Calculations on PuAs in Fm-3m with DFT-LDA yield a net magnetization of 2.48 μ_B/atom. When it is measured, the saturation moment per atom is 0.335 μB.
With r²SCAN+D4, we obtain for the (100) CaLa2ThN4 surface in I4/mmm, no. 139 (film 10.2 angstroms in thickness) an E_surf of 0.81 J m⁻².
With r²SCAN, we obtain for Ti4InGa in C2/m a lattice parameter a of 9.947 Å, a unit cell dimension b of 3.056 Å, a unit-cell edge length c of 7.313 Å, a volumetric mass density of 6.035 g cm⁻³, a mean nearest-neighbor separation of 2.795 Å and a β (conventional cell) of 111.5 degrees.
With MACE-MPA-0 (machine-learned potential), we obtain for the (11-20) HgZn2Se2Te surface in P3m1, no. 156 (film 6.3 angstroms in thickness) an E_surf of 0.18 J m⁻².
Calculations on ScCoCuIn in F-43m, no. 216 with N12 (remark: doubtful: it includes the strain energy of another functional's geometry) yield an E_form of -0.26 eV/atom.
With GGA-PBEsol, we obtain for KMnCl3 in P4/mbm (remark: not the ground state) an average volume per atom of 23.9 Å³/atom.
Calculations on tantalum replacing nickel (site 1 of 2) in α-nickel molybdate (1 out of 4) with r²SCAN+rVV10 (remark: doubtful) yield a substitution energy E_sub of -2.88 eV.
Calculations on the (101) Mg2PdSn2 surface in I4_1/amd, no. 141 (film 9.1 angstroms in thickness) with r²SCAN yield a mean nearest-neighbor separation of 2.709 Å, a geometric slab thickness excluding atomic radii of 7.775 Å and a minimum interatomic distance of 2.490 Å.